First-principles data

1. tetragonal Ti₄N₅ [I4/m]: PET-OMAD-S (machine-learned potential) V/N 9.9 Å³ per atom
2. orthorhombic DySBr [Pmmn]: rVV10 V/N 29.2 Å³ per atom